Q: What does r2SCAN+rVV10 shifted to the HSE06 gap give for triclinic C<sub>14</sub>H<sub>10</sub>Cl<sub>2</sub>N<sub>2</sub>O in P-1?
A: The optical absorption edge at 1 μm⁻¹ (direct transitions only) is 3.82 eV, the theoretical E<sub>onset</sub> − E<sub>g</sub> is 0.04 eV, the optical absorption edge at 10 μm⁻¹ (direct transitions only) is 3.92 eV, the α<sub>direct</sub> at λ = 589 nm is 0.00 per μm and the η<sub>max</sub> of an ideal 0.5 μm thick solar cell (direct transitions only) is 0.2 %.

Task: estimate the DFT (r2SCAN) result for Ta2Ge in I4/mcm.
Answer: bulk resistivity times mean free path along the axis where the product is largest 18.7 ×10⁻¹⁶ Ω m²

Task: estimate the DFT (r2SCAN) result for tetragonal Cu<sub>4</sub>Ga<sub>2</sub>MnSc in P4/mmm.
Answer: bulk resistivity times mean free path along the axis where the product is largest 17.0 ×10⁻¹⁶ Ω m² and spin polarisation of the current 5 %

Task: estimate the DFT (r2SCAN) result for tetragonal Ga<sub>3</sub>Nb<sub>5</sub> in I4/mcm.
Answer: bulk modulus B 176 GPa

Task: estimate the r2SCAN+U result for CuAtO3(OH) in Pnma.
Answer: net magnetization 0.00 μ_B/atom

Q: What does DFT (r2SCAN) give for tetragonal B<sub>2</sub>InRu<sub>5</sub>Zr<sub>2</sub> in P4/mbm?
A: The E<sub>f</sub> is -0.58 eV/atom.

Task: estimate the DFT (r2SCAN) result for Ca5Au2 in C2/c.
Answer: elastic tensor component C<sub>46</sub> -1.5 GPa

Task: estimate the DFT (r2SCAN) result for tetragonal Hf<sub>2</sub>Ni<sub>3</sub>Sc in P4/mmm.
Answer: CIELAB lightness L* 69, CIELAB a* -3, color parameter b* -1 and colour coordinate C* (CIELAB) 3

Task: estimate the r2SCAN+rVV10 result for C5H5NS in P21/c.
Answer: hole mass 18° off [10−1] 2.2 m₀, hole mass along the b-axis 4.3 m₀ and hole mass 10° off [101] 12 m₀

Q: What does DFT (r2SCAN) give for CrFeNi2 in I-4m2?
A: The chromium electric field gradient (V<sub>zz</sub>) is -0.77 ×10²¹ V/m², the Cr quadrupolar asymmetry parameter η<sub>Q</sub> is 0.00, the magnitude of the Cr quadrupole coupling constant is 2.79 MHz, the highest ν<sub>NQR</sub>(Cr) is 1.39 MHz, the iron electric field gradient (V<sub>zz</sub>) is -1.15 ×10²¹ V/m² and the Fe quadrupolar asymmetry parameter η<sub>Q</sub> is 0.00.

Task: estimate the DFT (r2SCAN) result for tetragonal Al<sub>3</sub>Ca<sub>2</sub>Pt<sub>4</sub>Zn in P-4m2.
Answer: mean Bader atomic volume of calcium 13.3 Å³, mean Bader atomic volume of platinum 30.3 Å³, mean Bader atomic volume of zinc 14.0 Å³ and mean Bader atomic volume of aluminum 7.4 Å³

Task: estimate the DFT (r2SCAN) result for Fr3Pb2F7 in I4/mmm.
Answer: in-plane electron effective mass m*<sub>ab</sub> 0.46 m₀ and electron effective mass along c 1.0 m₀

Q: What does hybrid DFT (HSE06) give for Cs3PbCd2F9 in P-3m1?
A: The theoretical smallest valence-to-conduction band separation at the same k-point is 5.83 eV, the theoretical band gap with SOC is 4.67 eV and the theoretical smallest same-k valence-to-conduction gap with SOC is 5.56 eV.

Task: estimate the r2SCAN+rVV10 result for tetragonal CoGaLa<sub>2</sub>Sb in P4/mmm.
Answer: average volume per atom 25.2 Å3/atom

Q: What does r2SCAN+rVV10 give for rhombohedral C<sub>16</sub>H<sub>12</sub>I<sub>2</sub> in R-3m?
A: The energy above the convex hull is 524 meV/atom, the E<sub>coh</sub> per atom is 4.75 eV/atom, the D<sub>calc</sub> is 2.28 g/cm3 and the formation energy with SOC is 0.396 eV/atom.

Q: What does DFT (r2SCAN) give for HfPd14In in P4/mmm?
A: The small-sphere absorption in water over the 400–700 nm range is 16 μm²/μm³ and the small-sphere absorption in water over the 700–1350 nm range is 4.2 μm²/μm³.